Relaxed structures from a DFT study of interstitial H in amorphous In-Si-Zn oxide (In:Si:Zn = 3:1:2)

They can include metastable forms and reference structures, such as a clean host or a free molecule. Learned potentials proposed many of the starting structures, and made any amorphous part.

A periodic cell (HIn30O85Si10Zn20, charge +1), relaxed in r2SCAN:
146
Lattice="12.1843 0 0 0 12.1843 0 0 0 12.1843" pbc="T T T"
Zn 9.861 10.834 0.21
In 6.422 3.711 0.39
Zn 6.744 9.561 0.535
O 10.588 6.924 0.633
Zn 3.462 2.265 0.747
In 3.617 8.078 0.705
In 3.638 11.334 0.83
O 5.811 11.338 0.76
O 0.708 2.589 0.89
O 1.535 8.107 0.977
In 0.595 0.551 1.189
O 1.461 10.864 1.18
O 7.383 7.487 1.347
O 8.472 9.979 1.28
O 5.438 2.098 1.415
O 10.764 12.182 1.452
O 8.566 1.483 1.675
Zn 9.25 8.102 1.671
O 3.651 3.897 1.821
O 1.427 5.406 1.916
O 2.628 0.855 2.043
O 9.58 4.489 2.03
O 3.927 6.597 2.051
Zn 6.508 0.693 2.187
In 0.068 7.205 2.178
O 3.845 9.668 2.243
Si 2.988 5.275 2.305
In 0.152 3.768 2.438
O 6.698 4.459 2.361
Si 9.864 0.862 2.511
O 10.834 8.736 2.612
Zn 7.011 6.346 2.812
Zn 8.238 3.223 2.913
Zn 8.056 10.654 2.975
O 10.793 2.053 3.128
In 1.768 10.023 3.126
In 5.165 3.287 3.39
O 11.489 5.525 3.41
Si 9.879 5.26 3.453
O 6.433 11.503 3.606
O 8.952 6.562 3.737
O 1.306 8.099 3.691
O 9.269 12.111 3.718
O 6.937 2.08 3.769
O 3.167 5.231 3.927
In 2.402 1.108 4.136
Zn 3.892 7.037 4.143
In 4.849 10.207 4.066
O 0.211 11.079 4.113
O 0.928 2.842 4.151
In 10.695 9.829 4.34
O 5.858 6.64 4.354
O 3.09 11.25 4.425
O 8.566 9.543 4.499
O 9.513 4.13 4.573
O 3.725 2.528 4.723
In 7.535 0.7 5.201
In 10.938 2.697 5.2
O 3.566 8.602 5.205
In 2.001 4.247 5.338
O 5.509 4.192 5.357
O 6.102 9.316 5.504
Si 6.016 5.689 5.661
Zn 8.895 6.839 5.716
In 1.371 8.089 5.721
O 11.233 8.347 5.762
Si 7.665 9.66 5.853
Zn 0.201 11.738 5.993
O 2.218 6.211 6.115
O 1.874 0.701 6.168
O 5.713 0.872 6.222
O 8.947 1.989 6.195
O 7.544 5.553 6.193
H 9.936 11.669 6.178
O 10.533 10.923 6.326
O 0.066 3.957 6.51
O 7.641 11.145 6.529
Zn 2.832 11.214 6.483
O 11.524 1.3 6.622
In 4.753 2.655 6.739
Zn 8.129 3.728 6.69
O 8.243 8.446 6.785
O 1.306 9.967 6.833
O 5.112 6.357 6.89
In 4.731 8.518 6.977
O 10.269 6.345 7.113
O 2.831 3.562 7.219
Si 11.08 7.734 7.257
In 1.112 2.222 7.51
O 0.449 7.438 7.671
O 4.134 10.553 7.707
O 6.468 3.571 7.88
In 5.758 11.833 7.876
In 2.813 5.769 7.988
In 10.086 1.742 8.162
O 9.394 3.794 8.272
In 11.336 4.845 8.286
Zn 10.44 10.565 8.297
Zn 5.966 5.373 8.45
O 10.507 8.62 8.525
O 3.264 7.973 8.628
O 6.013 8.965 8.61
O 4.865 1.497 8.71
In 1.416 8.961 8.707
O 8.273 0.975 8.941
In 8.005 8.427 8.89
O 11.341 12.146 8.964
O 1.75 0.872 9.058
O 11.875 2.844 9.058
O 8.693 10.502 9.098
O 1.156 5.32 9.221
Zn 6.654 2.298 9.281
O 4.231 5.111 9.322
O 7.259 6.392 9.361
Zn 8.596 4.982 9.586
Si 8.093 11.788 9.845
Si 0.574 12.157 9.779
Zn 3.397 1.592 9.945
O 1.084 10.596 9.927
O 6.449 11.588 9.926
O 10.328 5.847 10.022
In 4.544 9.211 9.977
O 0.651 7.584 10.53
Si 1.119 5.993 10.721
In 10.536 7.829 10.797
Si 3.847 4.835 10.884
O 8.453 8.237 10.917
In 0.037 2.866 11.11
O 3.277 3.323 11.077
O 0.366 0.658 11.239
O 6.919 2.159 11.2
O 2.699 5.987 11.27
O 8.769 12.056 11.291
Zn 5.808 0.548 11.54
In 6.982 6.775 11.542
O 3.194 9.699 11.47
O 11.086 9.698 11.508
O 3.816 0.697 11.62
O 10.209 3 11.593
O 7.99 4.894 11.607
O 0.193 4.99 11.601
O 5.204 5.187 11.715
O 5.474 8.325 11.712
In 0.918 9.524 11.826
Zn 8.829 1.743 11.858
In 10.07 5.004 12.148

A periodic cell (HIn30O85Si10Zn20, charge +1), relaxed in HSE06:
146
Lattice="12.1843 0 0 0 12.1843 0 0 0 12.1843" pbc="T T T"
Zn 9.86 10.84 0.21
In 6.411 3.717 0.384
O 10.593 6.917 0.62
Zn 6.74 9.557 0.568
O 5.792 11.323 0.748
Zn 3.482 2.262 0.76
In 3.603 8.081 0.758
In 3.633 11.321 0.812
O 0.643 2.577 0.887
O 1.531 8.107 0.992
In 0.594 0.543 1.167
O 1.471 10.861 1.164
O 7.394 7.487 1.348
O 8.476 9.984 1.292
O 5.445 2.103 1.415
O 10.773 0.003 1.467
O 8.595 1.506 1.675
Zn 9.261 8.104 1.655
O 3.656 3.887 1.868
O 1.435 5.395 1.916
O 2.598 0.86 2.034
O 9.58 4.504 2.015
O 3.922 6.584 2.07
Zn 6.497 0.699 2.208
In 0.075 7.198 2.183
O 3.845 9.675 2.245
O 6.704 4.448 2.35
Si 2.985 5.265 2.333
In 0.178 3.759 2.445
Si 9.876 0.876 2.519
O 10.839 8.702 2.618
Zn 7.044 6.332 2.814
Zn 8.249 3.222 2.905
Zn 8.084 10.665 2.998
In 1.763 10.035 3.117
O 10.811 2.051 3.151
In 5.193 3.284 3.399
Si 9.89 5.256 3.437
O 11.499 5.511 3.39
O 6.427 11.488 3.594
O 8.97 6.551 3.747
O 1.283 8.129 3.702
O 9.252 12.148 3.722
O 6.947 2.074 3.767
O 3.128 5.245 3.954
In 2.425 1.138 4.118
In 4.846 10.214 4.069
O 0.19 11.042 4.101
O 0.961 2.862 4.152
Zn 3.923 7.025 4.152
O 5.879 6.633 4.351
In 10.726 9.759 4.353
O 3.088 11.264 4.379
O 9.523 4.125 4.546
O 8.599 9.536 4.504
O 3.789 2.488 4.718
In 7.556 0.716 5.207
In 10.918 2.705 5.206
O 3.581 8.597 5.199
O 5.504 4.211 5.364
In 1.958 4.278 5.36
O 6.12 9.315 5.481
Si 6.028 5.699 5.667
Zn 8.914 6.827 5.736
In 1.386 8.095 5.722
O 11.252 8.312 5.779
Si 7.678 9.663 5.841
Zn 0.165 11.773 5.941
O 1.846 0.709 6.125
O 2.199 6.22 6.146
O 8.953 2.013 6.198
O 7.551 5.55 6.197
H 9.884 11.586 6.154
O 5.782 0.926 6.267
O 10.543 10.903 6.316
Zn 2.806 11.217 6.423
O 0.049 3.951 6.51
O 7.662 11.151 6.495
O 11.512 1.317 6.62
In 4.753 2.673 6.733
Zn 8.108 3.725 6.727
O 8.234 8.453 6.793
O 1.319 9.955 6.817
O 5.131 6.39 6.883
In 4.748 8.549 6.967
O 10.296 6.341 7.136
O 2.813 3.555 7.195
Si 11.102 7.73 7.283
In 1.105 2.21 7.494
O 4.163 10.572 7.577
O 0.47 7.468 7.698
O 6.449 3.589 7.902
In 5.727 11.858 7.878
In 2.781 5.777 8.008
In 10.093 1.756 8.157
O 9.397 3.8 8.286
In 11.326 4.829 8.298
Zn 10.431 10.564 8.285
Zn 5.944 5.395 8.455
O 10.51 8.62 8.531
O 3.26 7.987 8.63
O 5.981 8.972 8.643
O 4.837 1.509 8.701
In 1.433 8.999 8.691
O 8.306 0.999 8.944
In 7.982 8.447 8.891
O 1.743 0.866 9.042
O 11.345 12.138 8.957
O 11.879 2.835 9.053
O 8.682 10.514 9.086
O 1.131 5.323 9.219
Zn 6.636 2.284 9.279
O 4.201 5.117 9.318
O 7.244 6.408 9.371
Zn 8.597 5.009 9.591
Si 8.103 11.81 9.828
Si 0.572 12.157 9.77
O 1.088 10.598 9.935
O 6.463 11.639 9.891
Zn 3.382 1.586 9.953
O 10.331 5.849 10.03
In 4.534 9.072 10.03
O 0.642 7.572 10.55
Si 1.101 5.985 10.724
In 10.538 7.826 10.797
Si 3.832 4.826 10.882
O 8.459 8.234 10.898
In 0 2.861 11.108
O 3.276 3.316 11.083
O 0.368 0.667 11.223
O 6.908 2.167 11.205
O 2.681 5.97 11.261
O 8.771 12.056 11.278
Zn 5.808 0.54 11.539
O 3.195 9.658 11.479
O 11.092 9.681 11.531
O 3.815 0.686 11.625
O 10.183 3.019 11.562
O 7.982 4.906 11.616
O 0.186 4.971 11.595
In 7.006 6.779 11.552
O 5.192 5.17 11.701
O 5.466 8.28 11.757
In 0.919 9.504 11.827
Zn 8.819 1.746 11.855
In 10.064 5.008 12.145

A periodic cell (HIn30O85Si10Zn20, charge +1), relaxed in r2SCAN:
146
Lattice="12.1843 0 0 0 12.1843 0 0 0 12.1843" pbc="T T T"
In 10.05 4.971 0.063
Zn 9.858 10.843 0.286
In 6.311 3.689 0.401
Zn 6.707 9.564 0.498
O 10.529 6.934 0.731
In 3.618 8.17 0.714
O 5.814 11.355 0.745
Zn 3.467 2.237 0.768
In 3.644 11.407 0.794
O 0.688 2.566 1.042
O 3.572 4.12 1.09
O 1.531 8.214 1.109
O 1.501 10.935 1.127
O 7.277 7.521 1.342
O 8.405 10.003 1.287
O 10.688 0.044 1.487
In 0.552 0.549 1.513
O 5.383 2.167 1.612
O 8.493 1.481 1.653
Zn 9.142 8.126 1.701
O 2.769 0.87 2.036
O 3.999 6.662 2.013
O 9.58 4.489 2.118
Si 3.128 5.266 2.076
Zn 6.495 0.673 2.163
O 1.54 5.549 2.171
In 12.163 7.374 2.193
O 3.846 9.734 2.232
O 6.677 4.471 2.35
Si 9.787 0.901 2.541
In 0.231 3.914 2.482
O 10.708 8.908 2.568
Zn 8.246 3.23 2.809
Zn 7.059 6.326 2.804
Zn 8.103 10.648 3.025
In 1.818 10.17 3.099
O 10.669 2.123 3.169
O 11.484 5.685 3.347
In 5.311 3.256 3.537
Si 9.886 5.365 3.476
O 3.657 4.846 3.593
O 6.449 11.529 3.605
O 8.917 6.648 3.66
O 0.639 11.946 3.661
O 9.195 12.168 3.75
O 7.083 2.158 3.879
O 0.757 8.603 3.907
In 4.909 10.198 4.037
In 2.425 0.956 4.143
Zn 4.11 6.823 4.061
O 0.9 2.991 4.238
O 5.992 6.556 4.416
In 10.7 9.549 4.482
O 3.161 11.142 4.549
O 8.517 9.514 4.553
O 9.649 4.39 4.737
O 3.793 2.374 4.754
O 3.642 8.409 5.031
In 2.462 4.037 5.139
In 10.861 2.789 5.192
In 7.665 0.7 5.255
O 5.467 4.189 5.529
In 1.623 7.975 5.639
O 6.067 9.331 5.553
O 10.739 7.868 5.723
Zn 0.066 12.054 5.661
Si 6.089 5.669 5.771
O 2.416 6.006 5.842
Zn 8.941 6.856 5.762
Si 7.639 9.647 5.909
O 10.886 10.83 6.057
O 1.845 0.653 6.202
H 12.17 5.03 6.178
O 5.838 0.91 6.276
O 8.994 2.082 6.26
O 7.623 5.53 6.259
O 11.583 1.512 6.622
O 12.032 4.19 6.637
O 7.639 11.128 6.587
Zn 2.712 11.158 6.606
O 1.426 9.716 6.793
In 4.832 2.61 6.898
Zn 8.148 3.748 6.868
O 5.178 6.396 6.936
In 4.668 8.497 6.95
O 8.197 8.45 6.874
O 2.798 3.498 7.197
O 0.522 7.157 7.325
Si 11.106 7.548 7.265
In 1.173 2.17 7.58
O 10.141 6.31 7.581
O 4.129 10.527 7.747
In 2.618 5.744 7.9
Zn 10.485 10.587 7.926
In 5.8 11.769 7.859
O 6.466 3.603 8.031
In 10.125 1.703 8.192
O 11.036 8.71 8.443
O 9.333 3.702 8.51
O 3.097 7.919 8.531
In 11.211 4.789 8.607
Zn 5.835 5.4 8.579
O 5.913 8.881 8.627
In 1.132 8.837 8.662
O 4.917 1.421 8.761
O 8.305 0.911 8.914
In 7.891 8.416 8.94
O 11.331 12.146 8.907
O 8.864 10.423 9.033
O 1.754 0.789 9.082
O 11.943 2.824 9.117
O 4.047 5.13 9.239
Zn 6.732 2.244 9.339
O 1.062 5.351 9.274
O 7.209 6.372 9.43
Zn 8.493 4.944 9.737
Si 8.214 11.696 9.789
Si 0.529 12.122 9.802
Zn 3.378 1.564 9.93
In 4.37 9.153 9.897
O 1.016 10.547 9.896
O 6.569 11.467 9.88
O 10.235 5.84 10.252
O 0.607 7.57 10.594
O 3.04 3.3 10.844
Si 3.736 4.772 10.823
Si 1.097 5.985 10.792
In 10.486 7.842 10.911
O 8.407 8.258 10.937
In 0.107 2.785 11.217
O 8.844 12.018 11.246
O 0.351 0.616 11.279
O 6.929 2.11 11.267
O 2.68 5.998 11.289
Zn 5.883 0.43 11.423
O 5.223 5.07 11.453
O 3.15 9.724 11.46
O 3.929 0.763 11.605
O 10.25 2.981 11.647
In 6.907 6.759 11.565
O 11.078 9.662 11.638
O 7.947 4.883 11.73
O 0.213 4.971 11.708
O 5.415 8.335 11.659
Zn 8.863 1.707 11.847
In 0.927 9.58 11.825

A periodic cell (HIn30O85Si10Zn20, charge +1), relaxed in r2SCAN:
146
Lattice="12.1843 0 0 0 12.1843 0 0 0 12.1843" pbc="T T T"
In 10.05 4.994 0.061
Zn 9.874 10.87 0.254
In 6.393 3.684 0.355
Zn 6.724 9.576 0.491
Zn 3.508 2.238 0.702
O 10.542 6.955 0.711
In 3.632 8.168 0.687
O 5.827 11.348 0.732
In 3.663 11.403 0.799
O 0.711 2.556 1.011
O 1.55 8.248 1.145
O 1.519 10.938 1.137
O 7.3 7.543 1.321
O 8.431 10.023 1.264
O 10.705 0.06 1.466
In 0.576 0.549 1.512
O 5.463 2.122 1.464
O 8.512 1.504 1.627
O 3.656 3.952 1.601
Zn 9.164 8.151 1.67
O 2.812 0.871 2.018
O 4.047 6.66 1.968
Zn 6.544 0.685 2.149
O 9.53 4.51 2.104
O 1.539 5.572 2.071
Si 3.125 5.318 2.21
In 12.167 7.38 2.187
O 3.866 9.718 2.248
O 6.665 4.492 2.316
In 0.272 3.917 2.441
Si 9.805 0.929 2.512
O 10.718 8.912 2.574
Zn 8.212 3.244 2.822
Zn 7.087 6.336 2.772
Zn 8.149 10.662 3.006
O 10.693 2.15 3.13
In 1.831 10.15 3.103
O 11.488 5.665 3.305
In 5.217 3.29 3.374
Si 9.886 5.366 3.46
O 6.488 11.538 3.585
O 9.207 0.022 3.726
O 8.939 6.662 3.659
O 0.657 11.953 3.656
O 7.003 2.151 3.809
O 3.536 5.157 3.797
O 0.755 8.599 3.931
Zn 4.189 7.016 3.995
In 4.928 10.261 4.032
In 2.435 0.969 4.126
O 0.881 3.024 4.234
O 6.035 6.618 4.386
O 8.52 9.533 4.543
In 10.709 9.541 4.493
O 3.166 11.158 4.552
O 3.754 2.457 4.663
O 9.645 4.391 4.723
O 3.593 8.438 5.082
In 7.639 0.727 5.209
In 10.892 2.81 5.155
In 2.419 4.08 5.176
O 5.514 4.18 5.412
O 6.052 9.347 5.541
Zn 0.071 12.066 5.648
Si 6.081 5.669 5.703
Zn 8.929 6.879 5.744
In 1.574 7.961 5.688
O 10.738 7.884 5.764
Si 7.629 9.669 5.892
O 2.203 5.986 5.99
O 10.898 10.836 6.057
O 1.859 0.667 6.195
O 5.782 0.89 6.204
O 8.987 2.091 6.21
O 7.604 5.559 6.244
H 0.135 5.03 6.252
O 11.586 1.527 6.597
Zn 2.704 11.154 6.609
O 7.62 11.154 6.56
O 12.059 4.189 6.656
In 4.846 2.631 6.808
Zn 8.171 3.776 6.81
O 1.415 9.721 6.823
O 5.128 6.358 6.873
In 4.662 8.49 6.95
O 8.185 8.47 6.854
O 2.832 3.487 7.205
Si 11.051 7.567 7.322
O 0.46 7.201 7.438
In 1.174 2.182 7.572
O 10.093 6.312 7.597
O 4.121 10.532 7.777
In 5.785 11.794 7.829
Zn 10.481 10.598 7.923
O 6.47 3.605 7.951
In 2.657 5.752 7.968
In 10.114 1.709 8.149
O 9.336 3.709 8.474
Zn 5.875 5.405 8.494
O 10.943 8.717 8.51
In 11.222 4.797 8.597
O 3.107 7.916 8.552
O 5.914 8.855 8.609
O 4.916 1.453 8.706
In 1.137 8.835 8.693
O 8.298 0.916 8.869
In 7.9 8.426 8.92
O 11.344 12.155 8.881
O 8.842 10.439 9.003
O 1.757 0.818 9.094
O 11.929 2.821 9.112
Zn 6.733 2.257 9.271
O 4.114 5.12 9.277
O 1.094 5.311 9.312
O 7.203 6.374 9.412
Zn 8.517 4.972 9.699
Si 8.195 11.71 9.757
Si 0.53 12.128 9.792
Zn 3.411 1.562 9.914
In 4.385 9.215 9.88
O 1.022 10.555 9.896
O 6.551 11.484 9.853
O 10.259 5.841 10.244
O 0.626 7.55 10.622
Si 1.101 5.96 10.822
Si 3.801 4.806 10.851
In 10.497 7.86 10.874
O 8.417 8.259 10.913
O 3.221 3.296 11.01
O 6.948 2.12 11.188
In 0.043 2.756 11.213
O 8.838 12.025 11.211
O 0.327 0.603 11.272
O 2.687 5.962 11.332
Zn 5.891 0.452 11.428
In 6.905 6.78 11.55
O 3.147 9.72 11.455
O 3.927 0.702 11.553
O 10.216 2.999 11.645
O 5.202 5.139 11.61
O 5.427 8.364 11.637
O 11.092 9.669 11.632
O 0.206 4.946 11.726
O 7.959 4.909 11.69
Zn 8.852 1.704 11.816
In 0.935 9.59 11.838

A periodic cell (HIn30O85Si10Zn20, charge +1), relaxed in HSE06:
146
Lattice="12.1843 0 0 0 12.1843 0 0 0 12.1843" pbc="T T T"
In 10.034 4.98 0.068
Zn 9.857 10.853 0.285
In 6.293 3.703 0.386
Zn 6.706 9.562 0.532
O 10.524 6.937 0.732
O 5.797 11.343 0.725
Zn 3.493 2.239 0.759
In 3.597 8.189 0.759
In 3.638 11.412 0.781
O 0.635 2.568 1.041
O 3.591 4.126 1.089
O 1.516 8.23 1.103
O 1.502 10.947 1.11
O 7.287 7.531 1.336
O 8.412 10.009 1.303
O 10.691 0.056 1.504
In 0.551 0.557 1.507
O 5.391 2.181 1.613
O 8.495 1.476 1.653
Zn 9.151 8.136 1.722
O 2.761 0.88 2.015
O 4.02 6.67 2.011
O 9.564 4.498 2.116
Si 3.157 5.273 2.072
Zn 6.488 0.682 2.167
O 1.577 5.565 2.157
In 12.162 7.402 2.185
O 3.837 9.753 2.233
O 6.674 4.468 2.33
In 0.292 3.945 2.467
Si 9.782 0.909 2.553
O 10.726 8.914 2.589
Zn 8.245 3.225 2.781
Zn 7.082 6.317 2.791
Zn 8.103 10.659 3.042
In 1.807 10.196 3.084
O 10.636 2.133 3.196
O 11.499 5.694 3.276
In 5.328 3.268 3.539
Si 9.906 5.381 3.453
O 3.673 4.857 3.59
O 8.939 6.661 3.638
O 6.43 11.524 3.586
O 0.653 11.979 3.631
O 9.178 12.183 3.756
O 7.086 2.171 3.876
O 0.792 8.613 3.901
In 4.9 10.211 4.042
In 2.439 0.974 4.119
Zn 4.14 6.835 4.053
O 0.909 3.043 4.233
O 6.012 6.545 4.403
In 10.701 9.531 4.497
O 3.154 11.161 4.5
O 8.535 9.516 4.556
O 3.801 2.386 4.727
O 9.714 4.457 4.75
O 3.654 8.408 5.03
In 2.491 4.044 5.135
In 10.868 2.83 5.188
In 7.683 0.735 5.26
O 5.46 4.209 5.539
O 6.083 9.308 5.508
In 1.648 7.982 5.63
Zn 0.045 12.101 5.612
O 10.746 7.859 5.728
Si 6.099 5.684 5.77
Zn 8.961 6.846 5.771
O 2.411 6.003 5.857
Si 7.637 9.651 5.895
O 10.912 10.833 6.032
O 1.831 0.678 6.163
H 0.039 5.029 6.211
O 7.63 5.53 6.248
O 5.891 0.981 6.3
O 9.007 2.114 6.253
Zn 2.694 11.175 6.547
O 11.581 1.544 6.606
O 7.612 11.137 6.552
O 12.048 4.197 6.662
O 1.448 9.708 6.782
In 4.843 2.64 6.912
Zn 8.14 3.756 6.891
O 5.208 6.439 6.924
In 4.686 8.536 6.94
O 8.185 8.468 6.88
O 2.801 3.49 7.184
O 0.545 7.174 7.315
Si 11.132 7.561 7.267
In 1.17 2.176 7.564
O 10.169 6.333 7.606
O 4.18 10.557 7.565
In 5.793 11.793 7.833
In 2.591 5.751 7.902
Zn 10.501 10.604 7.908
O 6.461 3.628 8.051
In 10.143 1.739 8.181
O 11.075 8.74 8.418
O 9.343 3.727 8.513
O 3.093 7.94 8.54
In 11.212 4.798 8.617
Zn 5.826 5.429 8.574
In 1.138 8.867 8.648
O 4.911 1.432 8.745
O 5.88 8.911 8.659
O 8.348 0.947 8.911
In 7.866 8.455 8.936
O 11.343 12.164 8.884
O 8.864 10.447 9.004
O 1.753 0.802 9.064
O 11.939 2.83 9.115
O 4.031 5.169 9.228
Zn 6.729 2.236 9.333
O 1.052 5.36 9.271
O 7.196 6.406 9.434
Zn 8.501 4.992 9.729
O 6.59 11.521 9.833
Si 8.232 11.725 9.763
Si 0.53 12.14 9.786
Zn 3.378 1.566 9.925
O 1.016 10.565 9.895
In 4.36 8.991 9.96
O 10.242 5.85 10.266
O 0.601 7.568 10.596
O 3.075 3.306 10.832
Si 3.737 4.783 10.809
Si 1.089 5.985 10.79
In 10.486 7.841 10.932
O 8.417 8.265 10.91
In 0.056 2.785 11.218
O 8.85 12.021 11.227
O 0.345 0.636 11.258
O 6.914 2.12 11.27
O 2.671 5.993 11.281
Zn 5.882 0.419 11.405
O 5.223 5.075 11.43
O 3.149 9.693 11.463
O 3.929 0.754 11.596
O 10.22 3.002 11.642
In 6.931 6.772 11.569
O 7.939 4.902 11.729
O 0.211 4.963 11.698
O 5.401 8.293 11.7
O 11.084 9.653 11.654
Zn 8.843 1.708 11.845
In 0.928 9.587 11.814

A periodic cell (HIn30O85Si10Zn20, charge +1), relaxed in r2SCAN:
146
Lattice="12.1843 0 0 0 12.1843 0 0 0 12.1843" pbc="T T T"
In 10.034 4.985 0.075
Zn 9.871 10.827 0.302
In 6.454 3.703 0.43
Zn 6.655 9.635 0.436
Zn 3.483 2.336 0.712
O 10.51 6.968 0.684
O 5.772 11.421 0.746
In 3.589 8.188 0.756
In 3.593 11.461 0.805
O 0.449 2.549 0.963
O 1.492 8.256 1.048
O 1.445 10.992 1.138
O 8.349 9.997 1.219
O 7.297 7.48 1.334
O 2.953 4.137 1.405
O 10.653 0.029 1.555
In 0.503 0.601 1.561
O 5.299 2.284 1.581
Zn 9.124 8.124 1.629
O 8.421 1.374 1.66
O 2.733 0.953 2.002
In 0.752 4.245 2.006
O 4.242 6.676 1.962
Zn 6.422 0.701 2.118
O 9.462 4.444 2.078
In 12.13 7.49 2.199
O 3.772 9.781 2.24
Si 3.211 5.462 2.269
O 6.723 4.433 2.408
O 10.638 8.967 2.545
Si 9.682 0.801 2.621
O 1.727 6.044 2.572
Zn 7.099 6.297 2.797
Zn 8.305 3.111 2.901
Zn 7.979 10.51 2.983
O 11.514 5.613 3.052
In 1.766 10.267 3.122
O 10.348 2.048 3.399
Si 9.941 5.311 3.376
In 5.306 3.296 3.569
O 9.002 6.611 3.63
O 6.339 11.455 3.558
O 3.795 4.963 3.725
O 9.063 11.985 3.747
O 0.608 12.073 3.652
O 6.983 2.034 3.815
O 1.072 3.151 3.894
O 0.688 8.716 3.92
In 2.439 1.059 4.116
In 4.806 10.158 4.08
Zn 4.187 6.846 4.281
O 6.089 6.583 4.439
O 8.439 9.427 4.547
In 10.621 9.598 4.467
O 3.108 11.227 4.553
O 9.83 4.416 4.734
O 3.757 2.488 4.798
In 11.433 3.153 4.96
O 3.601 8.49 5.026
In 7.378 0.484 5.148
In 2.386 4.161 5.23
H 9.26 2.047 5.533
Zn 12.091 0.022 5.571
O 5.658 4.165 5.55
In 1.569 7.972 5.608
O 6.012 9.276 5.574
Zn 9.038 6.855 5.679
O 10.81 7.911 5.718
Si 6.196 5.683 5.781
O 2.598 6.136 5.908
Si 7.585 9.574 5.919
O 10.852 10.871 6.03
O 1.723 0.735 6.156
O 5.639 0.807 6.262
O 8.631 1.943 6.26
O 7.731 5.562 6.259
O 11.378 1.672 6.437
O 0.38 4.117 6.58
O 7.556 11.066 6.585
Zn 2.607 11.218 6.59
O 1.417 9.696 6.789
In 4.857 2.621 6.904
Zn 8.122 3.785 6.876
O 5.269 6.414 6.932
O 8.208 8.414 6.879
In 4.608 8.504 6.991
O 2.944 3.549 7.274
Si 11.149 7.546 7.258
O 0.56 7.135 7.369
In 1.142 2.264 7.513
O 10.204 6.281 7.526
O 4.026 10.539 7.747
Zn 10.494 10.572 7.891
In 5.727 11.727 7.904
In 2.621 5.712 7.964
In 10.135 1.716 8.15
O 6.493 3.601 8.064
O 9.418 3.729 8.364
In 11.362 4.78 8.407
O 11.044 8.7 8.438
Zn 5.874 5.404 8.565
O 3.121 7.905 8.579
O 5.901 8.973 8.63
In 1.161 8.833 8.661
O 4.958 1.425 8.799
O 11.389 12.169 8.76
O 8.343 0.939 8.918
In 7.875 8.441 8.931
O 1.762 0.873 9.039
O 8.875 10.442 8.999
O 11.909 2.815 9.085
O 4.117 5.216 9.331
Zn 6.755 2.241 9.367
O 1.105 5.275 9.394
O 7.243 6.377 9.419
Zn 8.628 5.005 9.656
Si 0.549 12.145 9.715
O 1.048 10.577 9.838
Si 8.244 11.711 9.775
Zn 3.38 1.617 9.918
In 4.355 9.162 9.93
O 6.599 11.489 9.889
O 10.38 5.779 10.216
O 0.625 7.566 10.585
Si 3.801 4.848 10.892
Si 1.115 5.999 10.877
In 10.521 7.825 10.856
O 8.444 8.243 10.902
O 3.221 3.334 10.995
O 0.283 0.58 11.199
In 12.119 2.696 11.161
O 8.897 12.004 11.225
O 6.933 2.1 11.292
Zn 5.83 0.453 11.382
O 2.705 6.035 11.359
O 3.142 9.751 11.487
O 3.889 0.756 11.569
O 10.124 3.011 11.553
In 6.918 6.779 11.564
O 11.077 9.668 11.597
O 7.967 4.912 11.661
O 5.19 5.123 11.698
O 5.42 8.374 11.664
In 0.921 9.655 11.797
Zn 8.845 1.655 11.892
O 0.297 5.029 11.933
